mBEEF run on ordered Cu₄Sn₀.₅Ge₀.₅ (P422), uniaxial strain ε = +0.5% along [110] finished: calculated Eg = 0.00 eV
PBEsol run on Pt₂YP₂ (P4/nmm) finished: average volume per atom = 16.7 Å³ per atom
r2SCAN run on MnSc₂Mg₂S₆ (C2/m) finished: total magnetic moment per atom = 0.45 μB/atom
rev-vdW-DF2 run on ordered BaSi₀.₂₅Ge₀.₇₅ (Cm), uniaxial strain ε = +1.6% along [010] finished: N(E) within ~0.2 eV of EF = 0.347 states/eV per atom
r2SCAN+D3(BJ) run on CaSbSe₃ (R3̄) finished: calculated Eg = 1.63 eV
LDA run on TaScBa₂O₆ (P4/mmm) finished: average volume per atom = 13.5 Å³ per atom
r2SCAN+D3(BJ) run on HfSe2 (Pa-3) finished: average volume per atom = 23.3 Å³ per atom
PBEsol run on HfVO4 (C2/m) finished: total magnetic moment per atom = 0.17 μB/atom
HSE06 run on vacancy-ordered double perovskite Rb2SeBr6 (Fm-3m), +1.2% uniaxial strain along [111] finished: calculated Eg = 2.68 eV
PBEsol run on ordered PbS₀.₂₅Se₀.₂₅Te₀.₅ (Imma), ordered Imma structure with 46% unlike-atom pairs finished: average volume per atom = 30.1 Å³ per atom
PET-OMat-S (machine-learned potential) run on Pb₃BiPu₄ (Pm3̄m) (remark: not the ground state) finished: average volume per atom = 33.0 Å³ per atom
PBEsol run on ordered Co₂Si₀.₅Ge₀.₅ (Pmn2₁) finished: total magnetic moment per atom = 0.18 μB/atom
r2SCAN run on Nb₄Ti (I4/m), pressure: 6 GPa finished: volumetric strain = -3.457 %
PBEsol run on Nb₄Hf (C2/m) finished: average volume per atom = 18.2 Å³ per atom
r2SCAN run on CaP₂O₄ (I4/mmm) finished: directional harmonic mean hole mass ⟨1/mh*⟩⁻¹ = 0.615 m_e
DD-r2SCANH run on C₁₄H₁₆Cl₂N₂O₆ (P1̄), +2.4% (100) biaxial strain, out-of-plane dimension fixed finished: calculated direct band gap = 4.263 eV